the gas-phase ion-pair formation e⁻ + Cr(PF3)3 → Cr(PF3)2⁺ + PF3⁻ + e⁻
functional: ωB97M-V//ωB97X-D3(BJ)
remark: not checked against measurements; a ground state's spin is unsure
thermochemical threshold at 0 K: 6.77 eV

a-InGaZnO (In:Ga:Zn = 3:1:2), free of defects
functional: LAK on r2SCAN geometries
remark: such values missed their lab check, which had only other elements; a learned potential made the glass
¹¹⁵In ⟨abs(C_Q)⟩ (mean over 7 quenched cells): 205 MHz
¹¹⁵In NMR quadrupolar coupling C_Q (mean absolute value, minimum over 7 melt-quench models): 191 MHz
average absolute indium-115 quadrupole coupling constant C_Q (largest of 7 quenched samples): 218 MHz
scatter (1σ) of the mean size of the quadrupole coupling C_Q of ¹¹⁵In (over 7 quenched samples): 11 MHz

(3 NH2 + 1 NH3) per 4 top Al atoms on AlN(0001), reaction N-H* + Mo(NMe2)4 → N-Mo(NMe2)3* + HNMe2 (Mo(NMe2)4 = tetrakis(dimethylamido)molybdenum), 1.00 nm² periodic slab, gas held at 10 Pa
functional: transition-state theory on optB88-vdW//r2SCAN+rVV10
remark: r2SCAN+rVV10 missed its lab check on sticking probabilities; a lower path may exist; crowded by its periodic images; its electronic state is in doubt; the polar slab has an unscreened field
Arrhenius activation energy Ea with the adsorbed state as initial state, T = 250 °C: 1.60 eV
log10(k/s⁻¹) from the adsorbed state at 250 °C: -6.4
log10 of the reactive sticking coefficient at 250 °C: -16.7

reaction Co(tmeda)Cl* → Co(tmeda)* + Cl* on Co/Si-terminated CoSi(100), tmeda: tetramethylethylenediamine
functional: RPBE//rev-vdW-DF2
remark: this method puts whole depositions too far uphill
reaction energy for separately adsorbed reactants and products: 0.33 eV

tellurium–mercury neutral-atom pair in isolation, lowest-energy state found, zero impact parameter, as a function of c.m. collision energy
functional: scalar-relativistic MP2
remark: not checked against measurements
turning-point distance for a collision energy of 1 eV: 2.161 Å
turning-point distance for a collision energy of 3 eV: 2.012 Å
turning-point distance for a collision energy of 10 eV: 1.792 Å
turning-point distance for a collision energy of 30 eV: 1.556 Å
turning-point distance for a collision energy of 100 eV: 1.283 Å
turning-point distance for a collision energy of 300 eV: 1.038 Å

gas-phase reaction Ti(NEt2)4 → TiH(NEt2)3 + EtN=CHMe
functional: PBE0-D3(BJ)
remark: not checked against measurements
enthalpy of activation at 298 K (one step): 190.9 kJ mol⁻¹
Δ‡S (one step, 298 K, 1 bar): -30 J/(mol K)

MoOF3I···AlFI2 product complex formed by gas-phase ligand exchange between MoOF4 and AlI3, spin multiplicity 1
functional: PBE0-D3(BJ)//ωB97X-D3(BJ) (ωB97X-V for some structures)
remark: not checked against measurements
enthalpy change from the free reactants at 298 K: -123.4 kJ mol⁻¹

α-cristobalite SiO2(101) with 4.9 single silanols per nm², band of the O-H stretch of hydrogen-bonded OH bonded to Si (the lower in wavenumber of 2 such; one mode per cell) at the reacting site after the step O-H* + SiPh(OMe)3 → O-SiPh(OMe)2* + MeOH, 1.6 nm² cell
functional: r2SCAN+rVV10
remark: not checked against measurements; the product may have lower forms
absolute IR intensity A per cell (E-field perpendicular to the surface): 250 km/mol

NaPd3H2 (space group Cmmm, #65), relaxed using the r2SCAN functional, c the shortest axis and b the longest
functional: LAK
product of bulk resistivity and electron mean free path for current along a, with constant mean free path: 24.0 ×10⁻¹⁶ Ω m²
ρλ along the b axis at constant λ: 20.5 ×10⁻¹⁶ Ω m²
ρ₀λ product along c (constant mean free path approximation): 10.5 ×10⁻¹⁶ Ω m²
product of bulk resistivity and electron mean free path ρ0λ (constant λ, conductivity averaged over directions): 16.2 ×10⁻¹⁶ Ω m²

InAs, H(i), Δμi = 0 for all elements, relative to the elemental phases
functional: rev-vdW-DF2 with HSE06 band edges
remark: not checked against measurements
ΔHf (EF = E_VBM + Eg/2): 0.76 eV
most stable charge state with the Fermi level at midgap: 1 e

the gas-phase reaction PH2(SiMe3) → PH + SiHMe3
functional: PBE0-D3(BJ)
remark: not checked against measurements
enthalpy of reaction at 298 K: 249.4 kJ mol⁻¹
ΔS of reaction at T = 298 K and p = 1 bar: 136 J/(mol K)

wurtzite-phase Zn0.67Mg0.33O with an uncompensated oxygen vacancy concentration of 4.17% of O sites, cell and ions relaxed to zero stress, single Zn32Mg16O46 SQS cell
functional: LDA
remark: the same calculation in HSE06 missed its lab check
calculated E_gap (counting any defect levels): 2.12 eV

W (space group Im-3m, #229), isolated [100] wire in vacuum, 0.62 nm in diameter,, 6 atoms per unit cell
functional: r²SCAN
average bond length change upon relaxation from the ideal cut: -4.2 %
maximum wire width measured from nucleus to nucleus: 4.7 Å

Ru/Si-terminated CsCl-structured RuSi(110) with adsorbed cyclo[C(CH2CH3)(SiI2)CHCHCHCH]
functional: rev-vdW-DF2
net charge of the adsorbed species by Bader analysis: 0.09 e
adsorbate-induced work function change, one adsorbate per 1.7 nm²: -0.66 eV
highest harmonic vibrational frequency of the adsorbate: 3127 cm-1

interstitial F in amorphous In-Zn oxide (In:Zn = 2:1), charge -1, as a fluoride ion, with F bonded to Zn at 2.01 Å, In at 2.24 Å
functional: r²SCAN
remark: a learned potential made the glass
ω_max of the defect (harmonic, host fixed): 351 cm-1
net charge on that F (Bader partitioning): -0.81 e

strontium-doped tetragonal Hf0.5Zr0.5O2 (space group P42/nmc) with Sr on 6.25% of its cation sites and compensating vacancies on 3.12% of its O sites, lattice-matched to the polar phase's (001) plane under 0% biaxial strain, own minimum-energy orientation, cation disorder from a single Hf15Zr15Sr2O62 SQS
functional: HSE06 on r2SCAN+rVV10 geometries
remark: not checked against measurements; the tetragonal cell is distorted, and is tetragonal only on average
calculated E_gap (counting any defect levels): 5.58 eV

bare Ru(0001), reaction HfCp(NMe2)3 → C11H22HfN3* + H* (by C-H scission; HfCp(NMe2)3 = (cyclopentadienyl)tris(dimethylamido)hafnium) at a full inhibitor layer of isopropanol (bound by iPrOH → C3H7O* + ½ H2; 3.8 per nm²), 1.57 nm² cell
functional: r2SCAN+rVV10
remark: the inhibitors move aside, over an unknown barrier
d(C–H) of the reacting pair at the TS: 1.54 Å
d(H–Ru) of the reacting pair at the TS: 1.65 Å
d(C–Ru) of the reacting pair at the TS: 2.05 Å

interstitial In atom in normal-density a-SiO2 generated by bond switching, net charge +1, mean of the cells
functional: r²SCAN
remark: the glass is a bond-switching model
In Bader charge, initial configuration of migration: 0.93 e
total spin moment at the initial state (IS) of the hop: 0 Bohr magnetons
shortest interatomic distance to In in the initial state of migration: 2.79 Å
E_strain of the glass (initial state of migration): 0.24 eV

glassy SiO_x at x = 1.75 (Si40O70 structural model), reaction Si-Si + H2O → Si-OH + H-Si of one molecule with one Si-Si bond, minimum over the sampled bonds of this type
functional: rev-vdW-DF2 on r2SCAN+rVV10 geometries
remark: the same calculation in r2SCAN+rVV10 missed its lab check on reaction energies; the glass is a bond-switching model
energy change on reaction, starting from the free gas and the gas-free glass (negative when favoured): -0.35 eV

interstitial O in amorphous In-Ga-Zn oxide (In:Ga:Zn = 2:1:3), at a site where it rests at charge 0 as a peroxide ion, with O bonded to Zn at 1.90 Å, Zn at 2.05 Å, and O bonded to Zn at 2.08 Å, Zn at 2.12 Å, In at 2.14 Å, Fermi level at the conduction band minimum, against ½O2
functional: HSE06
remark: a learned potential made the glass; not checked against measurements, and a related check on crystals missed; a single hole may be bound too weakly; one site in one model
E_form, charge state -1: 0.04 eV

O-covered TiN(111) (1 ML O in the sites the next N layer would occupy), 1/3 of the O carrying H, bis(cyclopentadienyl)cobalt adsorbed, 0.93 nm² periodic slab, gas held at 10 Pa
functional: transition-state theory on rev-vdW-DF2//r2SCAN+rVV10
remark: not checked against measurements
log10 θ_mol,eq (fractional, non-reactive) at 250 °C: -6.0

non-crystalline Ga-Zn oxide of metal composition Ga:Zn = 5:1, O atom (bonded to 3 Ga; 2.86 Å from the defect) (the lower in coupling of 2 such) at interstitial H (charge +1; as a hydroxyl; nearest metals Ga at 2.4 Å, Ga at 2.6 Å, Ga at 2.6 Å, Ga at 2.8 Å and Ga at 3.4 Å)
functional: LAK on r2SCAN geometries
remark: such values missed their lab check; a learned potential made the glass; includes a lasting rearrangement of the glass
¹⁷O NMR quadrupolar coupling parameter C_Q: 4.15 MHz

α-Al2O3, Au(i), overall spin moment 1 μB when the defect charge is +2, 0 μB when it is +1
functional: HISS
remark: the same atoms are lower as another defect; it has rearranged away from the named sites; such values missed their lab check
relaxation energy in charge state +2, from the equilibrium geometry of charge state +1: 1.43 eV
HR factor, q = +2, starting at the q = +1 geometry: 61
effective vibrational energy ħΩ of the charge +2 state along the +2/+1 configuration coordinate: 18 meV
relaxation energy in charge state +1, from the equilibrium geometry of charge state +2: 1.79 eV
HR factor, q = +1, starting at the q = +2 geometry: 82
effective vibrational energy ħΩ of the charge +1 state along the +2/+1 configuration coordinate: 18 meV

monoclinic As2Se3, Si(Se), site 4e (2 × As, mean bond length 2.43 Å)
functional: G₀W₀@r2SCAN + r2SCAN+rVV10 relaxation energies
remark: a charge may not be stable; not converged with the cell's size; not checked against measurements
(+/0) CTL above the VBM: 0.76 eV